With HSE06 on r²SCAN geometries, we obtain for an O atom (bonded to 2 Ga and 1 Zn; 3.76 Å from the defect) at interstitial H (charge +1; as a hydroxyl; nearest metals Ga at 2.4 Å, Ga at 2.5 Å, Ga at 2.7 Å, Ga at 3.1 Å and Ga at 3.4 Å) in amorphous Ga-Zn-O with Ga:Zn = 5:1 (remark: such values missed their lab check; a learned potential made the glass; includes a lasting rearrangement of the glass) a ¹⁷O C_Q of 5.62 MHz.
Calculations on an O atom (bonded to 2 In and 2 Zn; 3.35 Å from the defect) at an O vacancy (charge 0; the missing O was bonded to 2 In and 2 Zn; nearest metals Zn at 2.1 Å, Zn at 2.2 Å, In at 2.3 Å, In at 2.6 Å and Zn at 3.3 Å) in amorphous In-Zn oxide (In:Zn = 1:2) with r²SCAN (remark: such values missed their lab check; a learned potential made the glass) yield a ¹⁷O C_Q of 2.86 MHz and an asymmetry ηQ of the quadrupole coupling tensor of 0.86.
Calculations on an O atom (bonded to 2 In and 2 Ga; 3.82 Å from the defect) at an O vacancy holding one H (charge -1; as H on metal; the missing O was bonded to 3 In and 1 Ga; nearest metals Ga at 1.8 Å, In at 2.2 Å, In at 2.4 Å, In at 2.7 Å and Ga at 2.8 Å) in amorphous In-Ga-O with In:Ga = 1:2 with LAK on r²SCAN geometries (remark: such values missed their lab check; a learned potential made the glass; metals trap two of the electrons, and in HSE06 such forms are almost never as stable as charge +1; includes a lasting rearrangement of the glass) yield a ¹⁷O C_Q of -3.03 MHz.
Calculations on an O atom (bonded to 1 In and 2 Ga; 3.14 Å from the defect) at an O vacancy (charge 0; the missing O was bonded to 1 In and 2 Ga; nearest metals Ga at 1.3 Å, Ga at 1.4 Å, In at 2.6 Å, Ga at 3.3 Å and In at 3.7 Å) in amorphous In-Ga-O with In:Ga = 1:5 with r²SCAN (remark: such values missed their lab check; a learned potential made the glass) yield a ¹⁷O C_Q of 4.08 MHz and an asymmetry ηQ of the quadrupole coupling tensor of 0.46.